| Formula | Space group | Case | Method | Density [g/cm³] | Mean distance to the nearest neighbour [Å] | Lattice constant a [Å] | Lattice constant c [Å] | Mean distance from As to its 4 nearest neighbours [Å] | Mean distance from Sb to its 4 nearest neighbours [Å] |
|---|---|---|---|---|---|---|---|---|---|
| Al2SbAs | P-4m2 | 2 + 2 superlattice | r²SCAN | 3.997 | 2.551 | 4.197 | 11.82 | 2.501 | 2.636 |